Computed values

formula  symmetry  functional  computed least direct gap [eV]  experimental value
Ta2Rb3AsS11  Cc, monoclinic  PBE+D3  1.88  optical gap 2.21 eV (powder, electronic absorption spectroscopy)